PtSe in P42/mmc | r2SCAN | square root of the c-axis mean-square displacement (MSD) of Pt at 298 K 0.070 Å | rms vibrational amplitude of platinum in a direction perpendicular to c at 298 K 0.090 Å | square root of the c-axis mean-square displacement (MSD) of Se at 298 K 0.068 Å | rms vibrational amplitude of selenium in a direction perpendicular to c at 298 K 0.085 Å
triclinic AgBi₂F₁₂ in P1̄, no. 2 | r²SCAN+rVV10 | r.m.s. amplitude of vibration of fluorine parallel to the a axis at 298 K 0.164 Å | r.m.s. amplitude of vibration of fluorine parallel to the b axis at 298 K 0.166 Å | square root of the c-axis mean-square displacement (MSD) of F at 298 K 0.156 Å
monoclinic AsBePSi in Cc, no. 9 | r2SCAN | r.m.s. amplitude of vibration of beryllium parallel to the a axis at 298 K 0.087 Å | r.m.s. amplitude of vibration of beryllium parallel to the b axis at 298 K 0.087 Å | square root of the c-axis mean-square displacement (MSD) of Be at 298 K 0.088 Å | r.m.s. amplitude of vibration of silicon parallel to the a axis at 298 K 0.073 Å | r.m.s. amplitude of vibration of silicon parallel to the b axis at 298 K 0.073 Å | square root of the c-axis mean-square displacement (MSD) of Si at 298 K 0.072 Å
monoclinic Br₅IK₆ in C2/m, no. 12 | r²SCAN+rVV10 | r.m.s. amplitude of vibration of potassium parallel to the a axis at 298 K 0.168 Å | r.m.s. amplitude of vibration of potassium parallel to the b axis at 298 K 0.168 Å | square root of the c-axis mean-square displacement (MSD) of K at 298 K 0.168 Å | r.m.s. amplitude of vibration of iodine parallel to the a axis at 298 K 0.161 Å | r.m.s. amplitude of vibration of iodine parallel to the b axis at 298 K 0.163 Å | square root of the c-axis mean-square displacement (MSD) of I at 298 K 0.162 Å
Na2Mg(SeO4)2·2H2O in P-1 | r2SCAN | r.m.s. amplitude of vibration of hydrogen parallel to the a axis at 298 K 0.179 Å | r.m.s. amplitude of vibration of hydrogen parallel to the b axis at 298 K 0.174 Å | square root of the c-axis mean-square displacement (MSD) of H at 298 K 0.152 Å | r.m.s. amplitude of vibration of selenium parallel to the a axis at 298 K 0.083 Å | r.m.s. amplitude of vibration of selenium parallel to the b axis at 298 K 0.091 Å | square root of the c-axis mean-square displacement (MSD) of Se at 298 K 0.092 Å
monoclinic IrO₆SnSr₂ in P2₁/c, no. 14 | r2SCAN | r.m.s. amplitude of vibration of iridium parallel to the a axis at 298 K 0.052 Å | r.m.s. amplitude of vibration of iridium parallel to the b axis at 298 K 0.051 Å | square root of the c-axis mean-square displacement (MSD) of Ir at 298 K 0.051 Å | r.m.s. amplitude of vibration of oxygen parallel to the a axis at 298 K 0.085 Å | r.m.s. amplitude of vibration of oxygen parallel to the b axis at 298 K 0.091 Å | square root of the c-axis mean-square displacement (MSD) of O at 298 K 0.088 Å
orthorhombic H₄I₂MgS₂ in Cmm2, no. 35 | r²SCAN+rVV10 | r.m.s. amplitude of vibration of sulfur parallel to the a axis at 298 K 0.163 Å | r.m.s. amplitude of vibration of sulfur parallel to the b axis at 298 K 0.175 Å | square root of the c-axis mean-square displacement (MSD) of S at 298 K 0.185 Å | r.m.s. amplitude of vibration of iodine parallel to the a axis at 298 K 0.191 Å | r.m.s. amplitude of vibration of iodine parallel to the b axis at 298 K 0.141 Å | square root of the c-axis mean-square displacement (MSD) of I at 298 K 0.136 Å
triclinic MnO₈P₂SrZn in P1̄, no. 2 | r²SCAN+U | r.m.s. amplitude of vibration of oxygen parallel to the a axis at 298 K 0.095 Å | r.m.s. amplitude of vibration of oxygen parallel to the b axis at 298 K 0.101 Å | square root of the c-axis mean-square displacement (MSD) of O at 298 K 0.100 Å
orthorhombic NbPV in Pnma, no. 62 | r2SCAN | r.m.s. amplitude of vibration of phosphorus parallel to the a axis at 298 K 0.061 Å | r.m.s. amplitude of vibration of phosphorus parallel to the b axis at 298 K 0.057 Å | square root of the c-axis mean-square displacement (MSD) of P at 298 K 0.065 Å
trigonal Al₂MgSi₂ in P3̄m1, no. 164 | r2SCAN | square root of the c-axis mean-square displacement (MSD) of Mg at 298 K 0.117 Å | rms vibrational amplitude of magnesium in a direction perpendicular to c at 298 K 0.131 Å | square root of the c-axis mean-square displacement (MSD) of Al at 298 K 0.102 Å | rms vibrational amplitude of aluminum in a direction perpendicular to c at 298 K 0.092 Å | square root of the c-axis mean-square displacement (MSD) of Si at 298 K 0.095 Å | rms vibrational amplitude of silicon in a direction perpendicular to c at 298 K 0.091 Å
tetragonal CaFeO₂ in P4̄2₁m, no. 113 | r²SCAN+U | square root of the c-axis mean-square displacement (MSD) of Ca at 298 K 0.084 Å | rms vibrational amplitude of calcium in a direction perpendicular to c at 298 K 0.081 Å | square root of the c-axis mean-square displacement (MSD) of Fe at 298 K 0.094 Å | rms vibrational amplitude of iron in a direction perpendicular to c at 298 K 0.066 Å | square root of the c-axis mean-square displacement (MSD) of O at 298 K 0.106 Å | rms vibrational amplitude of oxygen in a direction perpendicular to c at 298 K 0.075 Å
tetragonal FeNiO₆Te in P4₂nm, no. 102 | r²SCAN+U | square root of the c-axis mean-square displacement (MSD) of O at 298 K 0.068 Å | rms vibrational amplitude of oxygen in a direction perpendicular to c at 298 K 0.080 Å